Crystal; System; Theory; Remark; O–H separation at charge state 0 [angstrom]; Harmonic O–H stretching wavenumber in charge state 0 [cm⁻¹]; Anharmonic O–H stretch-mode frequency at charge state 0 [cm⁻¹]; Harmonic O-D stretch wavenumber at charge state 0 [cm⁻¹]; Anharmonic O–D stretching-mode wavenumber (q = 0) [cm⁻¹]
O vacancy with added H and OH near the interface of SiO2 on Si(001) (model 3); a-SiO₂ side of interface 1, d = 1.8 Å; r2SCAN meta-GGA; "one site in one model; its depth differs with its charge; this method missed its lab check"; 0.966; 3697; 3487; 2691; 2580